DFT results

- SiH3N(CH3)2 adsorbed on Si/Ti-terminated Ti5Si3(0001): detailed balance with unit sticking on rev-vdW-DF2 (remark: this method missed its lab check on binding energies; the program warned about an electronic state) log10 of the desorption rate constant in s⁻¹ (200 °C) -12.8, log10 of the desorption rate constant in s⁻¹ (300 °C) -7.3, log10 of the desorption rate constant in s⁻¹ (400 °C) -3.4
- Ti(C6H6)2 adsorbed on the TiSi2 (131) facet terminated by silicon and titanium (C54 structure, a axis shortest, c axis longest): detailed balance with unit sticking on rev-vdW-DF2 (remark: this method missed its lab check on binding energies) log10 of the desorption rate constant in s⁻¹ (200 °C) 2.4, log10 of the desorption rate constant in s⁻¹ (300 °C) 4.8, log10 of the desorption rate constant in s⁻¹ (400 °C) 6.5
- RhCl3 adsorbed on Rh(100): detailed balance with unit sticking on RPBE//rev-vdW-DF2 (remark: the same calculation in rev-vdW-DF2 missed its lab check on binding energies; a pose with a barely broken bond is lower; some starts fell apart, so it may be short-lived) log10 of the desorption rate constant in s⁻¹ (200 °C) -17.9, log10 of the desorption rate constant in s⁻¹ (300 °C) -11.5, log10 of the desorption rate constant in s⁻¹ (400 °C) -7.1
- F atom adsorbed on the Al/Ru-terminated (110) surface of RuAl: detailed balance with unit sticking on rev-vdW-DF2 (remark: this method missed its lab check on binding energies) log10 of the desorption rate constant in s⁻¹ (200 °C) -36.1, log10 of the desorption rate constant in s⁻¹ (300 °C) -27.3, log10 of the desorption rate constant in s⁻¹ (400 °C) -21.2
- AlCl2I adsorbed on Al/Cu-terminated η2-CuAl(001) (axes b < c < a): detailed balance with unit sticking on RPBE//rev-vdW-DF2 (remark: the same calculation in rev-vdW-DF2 missed its lab check on binding energies) log10 of the desorption rate constant in s⁻¹ (200 °C) 3.4, log10 of the desorption rate constant in s⁻¹ (300 °C) 5.8, log10 of the desorption rate constant in s⁻¹ (400 °C) 7.5
- Al(CH3CH(CH2)CH3)2Cp/Ni2Al3(10-11) (Al-terminated): detailed balance with unit sticking on optB88-vdW//rev-vdW-DF2 (remark: the same calculation in rev-vdW-DF2 missed its lab check on binding energies; an adsorbate's ring lies on the surface, and has nearly left its metal) log10 of the desorption rate constant in s⁻¹ (200 °C) -3.2, log10 of the desorption rate constant in s⁻¹ (300 °C) 0.8, log10 of the desorption rate constant in s⁻¹ (400 °C) 3.6
- MoOBr4 on the Si-terminated (110) surface of Mo5Si3: detailed balance with unit sticking on rev-vdW-DF2 (remark: this method missed its lab check on binding energies) log10 of the desorption rate constant in s⁻¹ (200 °C) -21.9, log10 of the desorption rate constant in s⁻¹ (300 °C) -14.9, log10 of the desorption rate constant in s⁻¹ (400 °C) -10.0
- cyclo-CH2CH2CH2CH2CH2CH2CH2CH2 adsorption structure on Pt(111): detailed balance with unit sticking on optB88-vdW//rev-vdW-DF2 (remark: the same calculation in rev-vdW-DF2 missed its lab check on binding energies) log10 of the desorption rate constant in s⁻¹ (200 °C) 6.2, log10 of the desorption rate constant in s⁻¹ (300 °C) 7.9, log10 of the desorption rate constant in s⁻¹ (400 °C) 9.2
- Cu(acac)2 adsorbed on Al/Cu-terminated θ-CuAl2(101), acac: acetylacetonate: detailed balance with unit sticking on optB88-vdW//rev-vdW-DF2 (remark: the same calculation in rev-vdW-DF2 missed its lab check on binding energies; some starts fell apart, so it may be short-lived) log10 of the desorption rate constant in s⁻¹ (200 °C) -31.2, log10 of the desorption rate constant in s⁻¹ (300 °C) -22.5, log10 of the desorption rate constant in s⁻¹ (400 °C) -16.4
- surface-bound cyclo-CH2CH2CH2CH2CH2 on Si-terminated, (210)-oriented HfSi (unit cell with b < c < a): detailed balance with unit sticking on rev-vdW-DF2 (remark: this method missed its lab check on binding energies) log10 of the desorption rate constant in s⁻¹ (200 °C) 10.7, log10 of the desorption rate constant in s⁻¹ (300 °C) 11.6, log10 of the desorption rate constant in s⁻¹ (400 °C) 12.2
- Al(CH3CH(CH2)CH3)3 adsorbed on a (100)-oriented, aluminum-terminated NiAl substrate: detailed balance with unit sticking on r²SCAN+rVV10//rev-vdW-DF2 (remark: the same calculation in rev-vdW-DF2 missed its lab check on binding energies; some starts fell apart, so it may be short-lived) log10 of the desorption rate constant in s⁻¹ (200 °C) -1.2, log10 of the desorption rate constant in s⁻¹ (300 °C) 2.4, log10 of the desorption rate constant in s⁻¹ (400 °C) 4.8